{"formula": "monoclinic Ga2O3", "case": "N-for-O substitution, on O bonded to 3 Ga at 1.87 Å on average, magnetization 1 μB per cell at charge +2 and 0 μB per cell at charge +1, not the lowest-energy form at charge +2", "xc": "HSE06", "remark": "one charge would lose its carrier to a band; such energies were too low in their lab check", "vertical emission energy if radiative (electron capture at charge +2) [eV]": 2.92}
{"formula": "cyclo[CH(SiI)CHCHCHCH] adsorbed on Si-terminated TaSi2(10-12)", "xc": "r2SCAN+rVV10//rev-vdW-DF2", "remark": "the same calculation in rev-vdW-DF2 missed its lab check", "formation energy (against HI(g), SiH4(g), CH4(g) and H2(g)) [eV]": 4.21}
{"formula": "scandium-doped anatase TiO2 (16 f.u. cell, 3 Ti → Sc, 1 additional Sc inserted interstitially)", "case": "space group P1, lowest-energy configuration sampled, fully relaxed at zero pressure, a ≤ b in the parent anatase frame, single domain, strain held fixed, 0 K", "xc": "LDA", "remark": "the same calculation in r2SCAN+rVV10 missed its lab check; the cell is polar, so this may be a frozen ferroelectric's response", "permittivity between fields of ±1 MV/cm (along a)": 71.7, "polarization induced by 1 MV/cm (along a, in the stiffer sense) [μC/cm²]": 5.95, "energy density stored at 1 MV/cm (along a, in the stiffer sense) [J/cm³]": 2.65, "polarization induced by 1 MV/cm (along a, in the softer sense) [μC/cm²]": 6.56, "energy density stored at 1 MV/cm (along a, in the softer sense) [J/cm³]": 2.75}
{"formula": "clean TiN(100)", "case": "reaction MoCl5 → MoCl4* + Cl* at a full inhibitor layer of pivalic acid (bound by tBuCOOH → C5H9O2* + ½ H2; 3.9 per nm²), less one molecule per cell,, cell footprint 1.78 nm²", "xc": "r2SCAN+rVV10", "remark": "not checked against measurements", "transition-state energy (relative to the separated reactants) [eV]": -1.44, "shift of the transition-state energy by the inhibitor (inhibited less uninhibited surface, each at its best site) [eV]": 4.19}
{"formula": "free-standing (001) slab of tetragonal (P42/nmc) Hf0.5Zr0.5O2 with 4 cation layers", "case": "3.6 × 3.6 × 5.2 Å cell setting, Hf/Zr ordered in alternate layers, 2 O removed per 26 Å² of each surface and 2 F added per atom removed", "xc": "r2SCAN+rVV10", "remark": "not checked against measurements; the film left that phase as it relaxed, and what it became depends on the search", "mean bond length in cation layer 1 (counted from the surface, mean of both faces) [Å]": 2.146, "mean bond length in cation layer 2 (counted from the surface, mean of both faces) [Å]": 2.146}
{"formula": "(2×2)-O/Ru(0001) (0.25 ML, hcp hollow)", "case": "surface O atom (bonded to Ru, and to Si of the adsorbate; 0.8 Å above the adsorbate-free surface's top heavy atom) beside reacted SiH2(NMe2)2 (split into C4H12N2Si (on O and Ru) and 2 × H (on Ru)), surface concentration Γ = 0.99 nm⁻²", "xc": "r2SCAN ΔSCF on r2SCAN+rVV10 geometries", "remark": "its lab check passed, but had no case like this; other products may be lower", "core-level O 1s binding energy (from the Fermi level, calibrated to one measured line) [eV]": 529.28}
{"formula": "clean Si(100)-p(2×2) with buckled dimers", "case": "surface Si atom (bonded to 3 Si, and to N of the adsorbate; 0.4 Å below the adsorbate-free surface's top heavy atom) beside intact adsorbed tBuNH2, surface concentration Γ = 0.85 nm⁻²", "xc": "r2SCAN ΔSCF on r2SCAN+rVV10 geometries", "core-level Si 2p3/2 binding energy (from the vacuum level of the adsorbate-free surface, calibrated to one measured line) [eV]": 105.03, "core-level Si 2p3/2 binding-energy shift (relative to the substrate's own line) [eV]": 0.79, "initial-state part of the Si 2p3/2 shift (relative to the substrate's own line) [eV]": 0.66, "final-state (screening) part of the Si 2p3/2 shift (relative to the substrate's own line) [eV]": 0.13}
{"formula": "the gas-phase insertion Si2H6 + SiH2 → Si3H8", "xc": "r2SCAN-D4//ωB97X-D3(BJ)", "reaction enthalpy at 298 K [kJ/mol]": -256.5}
{"formula": "SiHCl3 on the Mo/Si-terminated (110) surface of tetragonal MoSi2", "xc": "rev-vdW-DF2", "remark": "this method missed its lab check", "adsorption energy (negative if bound) [eV]": -1.82, "formation energy (against HCl(g), SiH4(g) and H2(g)) [eV]": -4.24}
{"formula": "Cu", "sg": "Fm-3m", "case": "interstitial C paired with Ti substituting for Cu, supercell size: 108 sites", "xc": "r²SCAN", "remark": "not checked against measurements; only an order of magnitude, with no vibrational entropy", "log10 of the equilibrium pairing constant (the pairs' concentration over the product of the lone atoms', all per host atom, in dilute solution at 100 °C)": 12.1, "log10 of the equilibrium pairing constant (the pairs' concentration over the product of the lone atoms', all per host atom, in dilute solution at 400 °C)": 7.1}
{"formula": "gaseous Cu(acac)(CO)", "case": "acac: acetylacetonato", "xc": "PBE0-D3(BJ)", "Cu-O distance (centre to ligand) [Å]": 1.923, "Cu-C distance (centre to ligand) [Å]": 1.765, "intrinsic atomic orbital charge on the central Cu [e]": 0.85, "Bader charge on the central Cu [e]": 0.80}
{"formula": "MgPt5As", "sg": "P4/mmm", "case": "cell and coordinates from the r²SCAN meta-GGA", "xc": "r2SCAN + spin-orbit coupling", "product ρλ of resistivity and mean free path (constant mean free path, along a) [×10⁻¹⁶ Ω m²]": 17.0, "product ρλ of resistivity and mean free path (constant mean free path, along c) [×10⁻¹⁶ Ω m²]": 19.5, "product ρλ of resistivity and mean free path (constant mean free path, from the conductivity's mean over directions) [×10⁻¹⁶ Ω m²]": 17.7}
{"formula": "cubic zinc-blende GaN with 4.17% of the cations substituted by Ca and 4.17% by Hf", "case": "stress-free, Ga44Ca2Hf2N48 SQS supercell, one configuration", "xc": "PBEsol", "remark": "not checked against measurements", "lattice constant a [Å]": 4.545}
{"formula": "amorphous mixed oxide of indium, gallium and zinc in the atomic proportions 2:1:1", "case": "O atom (bonded to 1 In and 2 Ga; 2.73 Å from the defect) at interstitial H (charge +1; as a hydroxyl; nearest metals In at 2.6 Å, Ga at 2.6 Å, In at 2.6 Å, Ga at 2.6 Å and In at 2.9 Å)", "xc": "r²SCAN", "remark": "not checked against measurements; a learned potential made the glass; includes a lasting rearrangement of the glass; without the cell's charged background, about 0.2 eV higher per unit of positive charge; with the core hole its sign may differ", "initial-state O 1s binding-energy shift (relative to its element's mean in the defect-free film) [eV]": -0.13, "initial-state O 1s binding-energy shift (relative to the same atom without the defect) [eV]": -0.02}
{"formula": "ML MoS2", "case": "one impact of a neutral 25 eV H atom, incident along the normal, aimed at a point 0.1 Å from the highest Mo atom, on a line that passes 1.77 Å from S at the top and 1.80 Å from S at the top, slab at 0 K", "xc": "r2SCAN molecular dynamics", "remark": "one trajectory, not a mean", "kinetic energy of the atoms that stay (at the run's end, after 75 fs) [eV]": 0.33, "gain in potential energy (at the run's end, after 75 fs) [eV]": 0.73, "energy carried off by the damping that stands for the surrounding solid (at the run's end, after 75 fs) [eV]": 0.00}
{"formula": "Rh", "sg": "Fm-3m", "case": "freestanding (100) thin film (t = 0.76 nm), 4 atomic planes, ordered array of 6.9 H adatoms per nm² on the upper surface", "xc": "PBEsol on rescaled r2SCAN geometries", "remark": "functionals differ widely on its moments", "density of states at the Fermi level (per atom of the conductor) [states/(eV atom)]": 2.02}
{"formula": "gaseous [SnBr2]2", "xc": "PBE0-D3(BJ)", "dipole moment [D]": 2.11, "HOMO energy [eV]": -7.43, "computed HOMO-LUMO gap [eV]": 5.02, "zero-point energy [kJ/mol]": 8.7, "standard entropy at 298 K [J/(mol K)]": 478, "harmonic wavenumber of the strongest infrared band [cm-1]": 159}
{"formula": "amorphous In-Zn oxide (In:Zn = 1:1)", "case": "In atom (neighbours O at 2.04, 2.16, 2.31 and 2.41 Å; nearest metal Zn at 3.22 Å; 1.83 Å from the defect) with the most spin in its sphere at an O vacancy (charge +1; the missing O was bonded to 1 In and 3 Zn; nearest metals In at 1.8 Å, Zn at 1.9 Å, Zn at 2.2 Å, Zn at 2.6 Å and Zn at 3.3 Å)", "xc": "HSE06 on r2SCAN geometries", "remark": "not checked against measurements; a learned potential made the glass; it may ionize in a larger cell; this method's Ga and In couplings were 30 to 70% too small in two measured radicals; the isotropic part lacks core polarization; this form is never the stable one in HSE06", "isotropic ¹¹⁵In hyperfine coupling [MHz]": 3951, "principal ¹¹⁵In hyperfine value (smallest in size) [MHz]": 3869, "principal ¹¹⁵In hyperfine value (middle in size) [MHz]": 3872, "principal ¹¹⁵In hyperfine value (largest in size) [MHz]": 4111}
{"formula": "a-Si2N2O surface with 1.7 NH2 nm⁻², 3.4 OH nm⁻² and 3.4 NH nm⁻²", "case": "reaction O-H* + MoOCl4 → O-MoOCl3* + HCl, cell footprint 1.18 nm², gas pressure set to 10 Pa", "xc": "transition-state theory on rev-vdW-DF2//r2SCAN+rVV10", "remark": "this method missed its lab check on sticking probabilities; its edge-sharing tetrahedra may be unusually reactive; one patch of a glass that a learned potential made; the adsorbed by-product has given its proton to another atom; the slab has a lower form", "log10 of the net rate per site in s⁻¹, ignoring competing reactions (150 °C)": 4.2, "log10 of the net rate per site in s⁻¹, ignoring competing reactions (250 °C)": 3.9, "log10 of the net rate per site in s⁻¹, ignoring competing reactions (350 °C)": 3.2, "log10 of the net rate per site in s⁻¹, ignoring competing reactions (450 °C)": 2.6}
{"formula": "alpha-Al2O3", "case": "Cr-for-Al substitution, charge 0, spin 3/2, about C3 symmetry, nucleus: Al with 6 O at 1.85 to 1.97 Å, 3.49 Å from the atom with the most spin, mean of 3 alike", "xc": "HSE06", "remark": "the isotropic part lacks core polarization", "principal ²⁷Al hyperfine value (smallest in size) [MHz]": 0.98, "principal ²⁷Al hyperfine value (middle in size) [MHz]": 1.03, "principal ²⁷Al hyperfine value (largest in size) [MHz]": 2.66}
{"formula": "gas-phase dissociative ionization e⁻ + Ti(NH2)2(NMe2) → Ti(NH2)(NMe2)⁺ + NH2 + 2 e⁻", "xc": "B2GP-PLYP-D3(BJ)//ωB97X-D3(BJ)", "remark": "not checked against measurements", "thermochemical threshold energy at 0 K [eV]": 10.08}
{"formula": "Mn(CO)5H(cr)", "case": "molecular solid crystallizing in C2/c, primitive cell containing 4 formula units", "xc": "r2SCAN-D4//rev-vdW-DF2", "remark": "the same calculation in rev-vdW-DF2 missed its lab check on differences between like compounds; melting and decomposition are ignored; this method overstates metal-organics' vapor pressures, on average over tenfold", "log10 of the vapor pressure in Pa (-100 °C)": -2.3, "log10 of the vapor pressure in Pa (-50 °C)": 1.6, "log10 of the vapor pressure in Pa (0 °C)": 4.1, "log10 of the vapor pressure in Pa (25 °C)": 5.0, "sublimation temperature at a vapor pressure of 1 Torr [K]": 232}
{"formula": "the gas-phase reaction SnH2Cl2 → SnHCl2 + H", "xc": "PBE0-D3(BJ)", "bond dissociation enthalpy at 298 K [kJ/mol]": 287.2, "reaction entropy at 298 K and 1 bar [J/(mol K)]": 123}
{"formula": "silyl-transfer reaction RhH(CO)4 + SiH4 → Rh(SiH3)(CO)4 + H2 in the gas phase", "xc": "r2SCAN-D4//ωB97X-D3(BJ)", "remark": "not checked against measurements", "reaction enthalpy at 298 K [kJ/mol]": -35.0}